DFT results

Crystal  Symmetry  Case  Functional  Remark  Result
Hg4SSe3  R3m  -  r2SCAN0+SOC  doubtful: the k-mesh, or the interpolation on it, may be too coarse  theoretical band gap 0.45 eV
trigonal VInAsF6  No. 143  same cell size and shape as VInSbF6  r2SCAN  -  magnetization M 0.33 Bohr magnetons per atom
AlInGa2O4F4  Amm2  -  HISS+SOC  doubtful  harmonic mean of the directional hole effective masses 2.808 mₑ
Th2NAsO  P3m1  -  SevenNet-0 (machine-learned potential)  -  atomic volume 20.1 Å³/atom
rhombohedral NiSnF6  No. 148  -  HSE06  without LO-TO splitting  highest Γ-point phonon frequency 635 cm-1
tetragonal BeAl2SiN4  No. 121  -  RPA@r2SCAN  -  E_f -1.43 eV atom⁻¹
cubic CrRh3  No. 221  -  HSE06  doubtful  theoretical band gap 0.00 eV
monoclinic Fr6H2Br3Cl  No. 8  -  PBEsol  -  compression modulus 11 GPa
monoclinic AlGaV2O8  No. 12  -  PBEsol  without LO-TO splitting  highest Γ-point phonon frequency 963 cm-1
BaIn2  Fd-3m  -  PBEsol+D3(BJ)  -  DOS near EF (about ±0.2 eV) 0.611 states/eV per atom
orthorhombic silicon diselenide  No. 72  under an applied pressure of 2 GPa  revPBE0  -  theoretical smallest direct gap 3.591 eV
hexagonal CsScS2  No. 194  -  LDA  -  elastic constant C33 121.0 GPa; elastic constant C44 33.64 GPa; polycrystalline Poisson's ratio ν (Hill average) 0.254; polycrystalline longitudinal sound velocity 4.910 km s⁻¹; aggregate shear-wave velocity VS 2.820 km s⁻¹; Debye temperature ΘD from the average sound velocity 323.0 K
orthorhombic GaAl2Sb3  No. 44  -  PBEsol  -  Voigt–Reuss–Hill shear modulus 29.52 GPa; isotropic Young's modulus in the Voigt–Reuss–Hill (VRH) scheme 74.73 GPa; polycrystalline Poisson's ratio ν (Hill average) 0.266; theoretical Vickers hardness (Hv, empirical model) 4.457 GPa; polycrystalline longitudinal sound velocity 4.462 km s⁻¹
WMnFeAl  F-43m  -  LDA  -  DOS near EF (about ±0.2 eV) 0.259 states/eV per atom; mean carrier speed at the Fermi energy 2.264 10⁵ m/s
monoclinic GaAl2InAs2PSb  No. 6  -  r2SCAN  -  average distance between Al and its 4 nearest neighbours 2.516 Å; average distance between In and its 4 nearest neighbours 2.618 Å
tetragonal RbMgBi  No. 129  -  BLYP  -  atomic volume 39.1 Å³/atom
LiBaScAs2  I-4m2  -  PBEsol  -  lowest q = 0 optical phonon frequency ν_opt (minus sign if imaginary) 67.49 cm-1
rhombohedral molybdenum disulfide  -  -2% uniaxial strain parallel to [1-100]  PET-MAD-S 1.6+D3(BJ) (machine-learned potential)  -  lowest q = 0 optical phonon frequency ν_opt (minus sign if imaginary) 264.3 cm-1
Ba2MgCdGa6  C222  -  WC  -  theoretical band gap 0.00 eV
tetragonal Hg2SnGeP4  No. 82  -  HSE06  -  E_f -0.02 eV atom⁻¹
tetragonal Ti2Hg  No. 139  -  HSE06  -  atomic volume 18.0 Å³/atom
CaPd3ZnAl  P2/m  -  PBEsol  -  lowest q = 0 optical phonon frequency ν_opt (minus sign if imaginary) 75.72 cm-1
rhombohedral BaPdInGa  No. 160  -  PBEsol  -  Debye temperature ΘD from the average sound velocity 198.8 K
tetragonal Rb2HgSnTe4  No. 121  -  PBEsol  -  compression modulus 17 GPa